First-principles data

compound, space group, method, computed E_g [eV]
orthorhombic AtCl2Ti, "Amm2, No. 38", hybrid DFT (HSE06), 2.29
SrFe2I8, C2/m, hybrid DFT (HSE06), 2.14
tetragonal FeMnO7Sr3, "I4mm, No. 107", hybrid DFT (HSE06), 0.79
monoclinic Ag3Br8Na4, "C2/m, No. 12", hybrid DFT (HSE06), 0.00
triclinic Ag6Cl2SSe, "P1, No. 1", DFT (r2SCAN), 0.96
RbNa4Cu3F12, Im-3, hybrid DFT (HSE06), 0.00
tetragonal Ga4Pd, "P-421c, No. 114", DFT (r2SCAN), 0.00
tetragonal GeTe3Y4, "I4/mmm, No. 139", hybrid DFT (HSE06), 0.00